Relaxed structures from a DFT study of Ru(CH3)F4 adsorbed on Al/Ru-terminated RuAl(110)

They can include metastable forms and reference structures, such as a clean host or a free molecule. Learned potentials proposed many of the starting structures, and made any amorphous part.

A slab (Al32CF4H3Ru33), relaxed in rev-vdW-DF2 with the first 32 atoms held:
73
Lattice="10.3674 0 0 -3.4558 9.7744 0 0 0 25" pbc="T T F"
Ru 0.864 1.222 6
Al 3.456 1.222 6
Ru 6.048 1.222 6
Al 8.639 1.222 6
Al 0 3.665 6
Ru 2.592 3.665 6
Al 5.184 3.665 6
Ru 7.776 3.665 6
Ru -0.864 6.109 6
Al 1.728 6.109 6
Ru 4.32 6.109 6
Al 6.912 6.109 6
Al -1.728 8.553 6
Ru 0.864 8.553 6
Al 3.456 8.553 6
Ru 6.048 8.553 6
Al 0 0 8.116
Ru 2.592 0 8.116
Al 5.184 0 8.116
Ru 7.776 0 8.116
Ru -0.864 2.444 8.116
Al 1.728 2.444 8.116
Ru 4.32 2.444 8.116
Al 6.912 2.444 8.116
Al -1.728 4.887 8.116
Ru 0.864 4.887 8.116
Al 3.456 4.887 8.116
Ru 6.048 4.887 8.116
Ru -2.592 7.331 8.116
Al 0 7.331 8.116
Ru 2.592 7.331 8.116
Al 5.184 7.331 8.116
Ru 0.864 1.227 10.202
Al 3.456 1.222 10.214
Ru 6.048 1.216 10.201
Al 8.64 1.222 10.193
Al -0.011 3.673 10.186
Ru 2.587 3.664 10.201
Al 5.174 3.652 10.176
Al 1.728 6.109 10.193
Al 6.911 6.108 10.225
Al 3.467 8.545 10.186
Al -1.718 8.567 10.175
Ru 0.869 8.554 10.202
Ru 7.762 3.697 10.265
Ru -0.899 6.112 10.266
Ru 4.354 6.106 10.265
Ru 6.062 8.52 10.266
Al 5.151 0.024 12.342
Ru 7.737 0.002 12.267
Al 10.331 0.036 12.326
Ru -0.825 2.441 12.267
Al 1.761 2.42 12.342
Al 6.949 2.407 12.325
Ru 4.332 2.461 12.267
Ru 0.879 4.851 12.267
Al 3.409 4.91 12.325
Al 0.047 7.308 12.326
Ru 2.577 7.367 12.267
Ru -0.875 9.758 12.267
Ru 5.997 4.816 12.366
Ru -2.542 7.402 12.359
Al -1.695 4.863 12.556
Al 5.151 7.353 12.558
F 8.612 4.906 14.396
Ru 6.912 6.108 14.389
F 5.212 7.309 14.398
F 5.761 4.478 14.499
F -2.303 7.738 14.495
C 6.89 6.074 16.475
H 7.362 5.135 16.79
H 5.84 6.129 16.788
H 7.46 6.947 16.814

A slab (Al32CF4H3Ru33), relaxed in rev-vdW-DF2 with the first 32 atoms held:
73
Lattice="10.3674 0 0 -3.4558 9.7744 0 0 0 25" pbc="T T F"
Ru 0.864 1.222 6
Al 3.456 1.222 6
Ru 6.048 1.222 6
Al 8.639 1.222 6
Al 0 3.665 6
Ru 2.592 3.665 6
Al 5.184 3.665 6
Ru 7.776 3.665 6
Ru -0.864 6.109 6
Al 1.728 6.109 6
Ru 4.32 6.109 6
Al 6.912 6.109 6
Al -1.728 8.553 6
Ru 0.864 8.553 6
Al 3.456 8.553 6
Ru 6.048 8.553 6
Al 0 0 8.116
Ru 2.592 0 8.116
Al 5.184 0 8.116
Ru 7.776 0 8.116
Ru -0.864 2.444 8.116
Al 1.728 2.444 8.116
Ru 4.32 2.444 8.116
Al 6.912 2.444 8.116
Al -1.728 4.887 8.116
Ru 0.864 4.887 8.116
Al 3.456 4.887 8.116
Ru 6.048 4.887 8.116
Ru -2.592 7.331 8.116
Al 0 7.331 8.116
Ru 2.592 7.331 8.116
Al 5.184 7.331 8.116
Al 1.661 6.014 10.129
Al 3.532 8.66 10.081
Ru 0.859 1.222 10.203
Al 3.453 1.202 10.19
Ru 6.026 1.231 10.231
Al 8.647 1.232 10.207
Al -0.006 3.657 10.202
Ru 2.611 3.656 10.233
Al 5.184 3.675 10.181
Ru 7.777 3.661 10.203
Ru -0.878 6.125 10.234
Al 6.894 6.101 10.189
Ru 6.063 8.535 10.231
Al -1.719 8.556 10.181
Ru 4.261 6.14 10.413
Ru 0.911 8.507 10.411
Ru 2.648 7.414 11.999
Ru 7.776 0.002 12.238
Al 10.353 0.014 12.346
Al 1.73 2.415 12.335
Ru 4.328 2.443 12.263
Al 6.928 2.436 12.346
Ru -0.858 2.453 12.304
Ru 0.847 4.863 12.257
Ru 6.041 4.857 12.266
Al 8.612 4.88 12.335
Ru 7.771 7.339 12.263
Ru -0.892 9.758 12.266
Al 5.155 0.076 12.592
Al 3.431 4.797 12.602
Al -0.078 7.276 12.603
Al 5.263 7.332 12.593
F 4.589 7.321 14.289
F 1.918 9.214 14.287
F 2.993 5.132 14.396
F 0.382 6.977 14.398
Ru 2.444 7.125 14.357
H 3.571 8.689 16.209
C 2.922 7.809 16.252
H 3.424 6.951 16.722
H 1.946 8.038 16.704

A slab (Al32CF4H3Ru33), relaxed in rev-vdW-DF2 with the first 32 atoms held:
73
Lattice="10.3674 0 0 -3.4558 9.7744 0 0 0 25" pbc="T T F"
Ru 0.864 1.222 6
Al 3.456 1.222 6
Ru 6.048 1.222 6
Al 8.639 1.222 6
Al 0 3.665 6
Ru 2.592 3.665 6
Al 5.184 3.665 6
Ru 7.776 3.665 6
Ru -0.864 6.109 6
Al 1.728 6.109 6
Ru 4.32 6.109 6
Al 6.912 6.109 6
Al -1.728 8.553 6
Ru 0.864 8.553 6
Al 3.456 8.553 6
Ru 6.048 8.553 6
Al 0 0 8.116
Ru 2.592 0 8.116
Al 5.184 0 8.116
Ru 7.776 0 8.116
Ru -0.864 2.444 8.116
Al 1.728 2.444 8.116
Ru 4.32 2.444 8.116
Al 6.912 2.444 8.116
Al -1.728 4.887 8.116
Ru 0.864 4.887 8.116
Al 3.456 4.887 8.116
Ru 6.048 4.887 8.116
Ru -2.592 7.331 8.116
Al 0 7.331 8.116
Ru 2.592 7.331 8.116
Al 5.184 7.331 8.116
Al 5.227 3.726 10.145
Ru 0.867 1.23 10.238
Al 3.414 1.183 10.205
Al 8.628 1.206 10.187
Al 0.011 3.678 10.209
Ru 7.798 3.653 10.197
Ru -0.878 6.111 10.199
Al 1.707 6.092 10.155
Ru 4.295 6.12 10.226
Al 6.903 6.101 10.198
Ru 6.052 8.542 10.204
Al -1.731 8.555 10.196
Ru 0.874 8.566 10.248
Al 3.457 8.568 10.2
Ru 6.005 1.224 10.288
Ru 2.614 3.647 10.362
Ru 4.372 2.432 12.237
Ru 2.513 7.292 12.212
Al 10.364 0.005 12.323
Al 6.93 2.439 12.338
Ru 9.448 2.443 12.262
Al -1.686 4.902 12.343
Ru 6.115 4.864 12.292
Ru 0.848 5 12.277
Al 5.161 7.303 12.341
Ru 7.726 7.317 12.27
Al -0.08 7.352 12.295
Ru 4.379 9.751 12.282
Al 3.62 4.85 12.423
Ru -0.901 9.728 12.36
Al 1.595 2.48 12.512
Al 1.823 9.67 12.562
F 2.697 5.228 13.878
Ru 3.726 1.556 14.293
F 1.917 2.584 14.312
F 5.332 0.238 14.377
F -0.921 9.681 14.483
C 4.692 2.933 15.449
H 5.789 2.909 15.413
H 4.293 3.954 15.412
H 4.354 2.445 16.395

A slab (Al32CF4H3Ru33), relaxed in rev-vdW-DF2 with the first 32 atoms held:
73
Lattice="10.3674 0 0 -3.4558 9.7744 0 0 0 25" pbc="T T F"
Ru 0.864 1.222 6
Al 3.456 1.222 6
Ru 6.048 1.222 6
Al 8.639 1.222 6
Al 0 3.665 6
Ru 2.592 3.665 6
Al 5.184 3.665 6
Ru 7.776 3.665 6
Ru -0.864 6.109 6
Al 1.728 6.109 6
Ru 4.32 6.109 6
Al 6.912 6.109 6
Al -1.728 8.553 6
Ru 0.864 8.553 6
Al 3.456 8.553 6
Ru 6.048 8.553 6
Al 0 0 8.116
Ru 2.592 0 8.116
Al 5.184 0 8.116
Ru 7.776 0 8.116
Ru -0.864 2.444 8.116
Al 1.728 2.444 8.116
Ru 4.32 2.444 8.116
Al 6.912 2.444 8.116
Al -1.728 4.887 8.116
Ru 0.864 4.887 8.116
Al 3.456 4.887 8.116
Ru 6.048 4.887 8.116
Ru -2.592 7.331 8.116
Al 0 7.331 8.116
Ru 2.592 7.331 8.116
Al 5.184 7.331 8.116
Al 3.498 1.284 10.145
Ru 6.066 1.202 10.226
Al 8.653 1.229 10.2
Al -0.011 3.649 10.187
Ru 2.572 3.683 10.197
Al 5.178 3.655 10.198
Ru 7.763 3.666 10.204
Ru -0.857 6.114 10.238
Al 1.736 6.125 10.21
Ru 4.326 6.097 10.199
Al 6.914 6.108 10.196
Al -1.751 8.499 10.205
Al 3.446 8.527 10.155
Ru 6.056 8.567 10.248
Ru 0.88 1.182 10.288
Ru 0.838 8.568 10.362
Ru 2.561 0.046 12.235
Ru 4.308 9.687 12.211
Al 6.891 2.413 12.341
Al 1.716 2.461 12.338
Ru 4.274 2.5 12.292
Ru 9.46 2.493 12.282
Ru 0.881 4.836 12.262
Ru 6.05 4.836 12.27
Al -1.723 4.886 12.323
Al 3.454 4.932 12.343
Al 5.23 7.263 12.295
Ru 2.702 7.355 12.278
Al 5.093 0.142 12.424
Ru 7.743 7.281 12.361
Al 0.078 7.219 12.513
Al 10.235 0.056 12.56
F 2.297 9.174 13.881
F 0.067 7.563 14.311
Ru -1.508 8.922 14.293
F 0.169 0.218 14.376
F 7.708 7.245 14.484
C 2.918 0.529 15.439
H 4.014 0.502 15.4
H 2.521 1.552 15.403
H 2.578 0.045 16.387

A slab (Al32CF4H3Ru33), relaxed in rev-vdW-DF2 with the first 32 atoms held:
73
Lattice="10.3674 0 0 -3.4558 9.7744 0 0 0 25" pbc="T T F"
Ru 0.864 1.222 6
Al 3.456 1.222 6
Ru 6.048 1.222 6
Al 8.639 1.222 6
Al 0 3.665 6
Ru 2.592 3.665 6
Al 5.184 3.665 6
Ru 7.776 3.665 6
Ru -0.864 6.109 6
Al 1.728 6.109 6
Ru 4.32 6.109 6
Al 6.912 6.109 6
Al -1.728 8.553 6
Ru 0.864 8.553 6
Al 3.456 8.553 6
Ru 6.048 8.553 6
Al 0 0 8.116
Ru 2.592 0 8.116
Al 5.184 0 8.116
Ru 7.776 0 8.116
Ru -0.864 2.444 8.116
Al 1.728 2.444 8.116
Ru 4.32 2.444 8.116
Al 6.912 2.444 8.116
Al -1.728 4.887 8.116
Ru 0.864 4.887 8.116
Al 3.456 4.887 8.116
Ru 6.048 4.887 8.116
Ru -2.592 7.331 8.116
Al 0 7.331 8.116
Ru 2.592 7.331 8.116
Al 5.184 7.331 8.116
Al 3.453 1.218 10.201
Ru 6.048 1.224 10.199
Al 8.641 1.215 10.194
Al 0 3.671 10.191
Ru 2.594 3.667 10.198
Al 5.185 3.667 10.216
Ru 7.776 3.662 10.196
Al 1.721 6.108 10.194
Ru 4.316 6.108 10.196
Al 6.906 6.102 10.178
Al -1.719 8.566 10.217
Al 3.461 8.554 10.191
Ru 0.86 1.196 10.255
Ru -0.873 6.149 10.266
Ru 0.84 8.54 10.256
Ru 6.088 8.558 10.266
Ru 7.743 0.032 12.273
Ru 4.314 2.434 12.266
Al 1.696 2.451 12.296
Al 6.883 2.471 12.343
Ru 9.47 2.454 12.267
Al -1.691 4.86 12.311
Ru 0.906 4.866 12.273
Al 3.492 4.868 12.343
Ru 6.066 4.912 12.255
Ru 2.613 7.302 12.267
Al 5.146 7.356 12.31
Al 1.747 9.745 12.297
Ru 7.753 7.3 12.378
Ru 2.602 0.013 12.456
Al 10.314 0.038 12.6
Al 0.054 7.291 12.601
H 3.302 0.995 13.853
F 7.348 6.722 14.358
F -0.093 7.251 14.433
Ru -1.791 8.462 14.441
F 6.873 9.665 14.432
C 2.82 0.324 14.737
H 3.722 0.025 15.292
H 2.235 1.079 15.284
F -1.896 8.313 16.343
